Computed values

DFT-r2SCAN predicts that tetragonal CaSc2Pd9 [#123] has a volume of 16 Å3/atom.
DFT-r2SCAN predicts that orthorhombic Nb2NiRh3 [#65] has a ρλ along the worst axis of 15.2 ×10⁻¹⁶ Ω m².
DFT-r2SCAN predicts that tetragonal MgRuTeO6 [#102] has a second-order elastic constant C11 of 261 GPa, a second-order elastic constant C12 of 168 GPa, a second-order elastic constant C13 of 128 GPa, a second-order elastic constant C33 of 416 GPa, a second-order elastic constant C44 of 113 GPa and a second-order elastic constant C66 of 200 GPa.
r2SCAN+rVV10 shifted to the HSE06 gap gives monoclinic C11H11NO2 [#4] a long-wavelength refractive index of 1.73, a clamped-ion dielectric permittivity ε(∞) of 3.00, a refractive index n (λ = 589 nm) of 1.77, a double refraction at long wavelengths of 0.144, a Δn at 589 nm of 0.161 and a constringence of 30.
DFT-r2SCAN gives Sr5Au4Ge [P4/mmm] a Sr 4d PDOS at EF (states/eV/Sr atom) of 0.70, an Au 5d PDOS at EF (states/eV/Au atom) of 0.044, a Ge 4s PDOS at EF (states/eV/Ge atom) of 0.031 and a Ge 4p PDOS at EF (states/eV/Ge atom) of 0.46.
r2SCAN+rVV10 predicts that Y6SiP2Te3 [C2/m] has a computed fundamental gap including spin–orbit effects of 0.00 eV.
DFT-r2SCAN gives CaPtSi [P213] an absorptive part of the interband relative permittivity at 3 eV of 10 and an absorptive part of the interband relative permittivity at 5 eV of 5.4.
DFT-r2SCAN predicts that cubic MgRhCu4 [#216] has an absorptive part of the interband relative permittivity at 0.5 eV of 76, an absorptive part of the interband relative permittivity at 0.75 eV of 46, an absorptive part of the interband relative permittivity at 1 eV of 43, an absorptive part of the interband relative permittivity at 1.25 eV of 39, an absorptive part of the interband relative permittivity at 1.5 eV of 35 and an absorptive part of the interband relative permittivity at 2 eV of 29.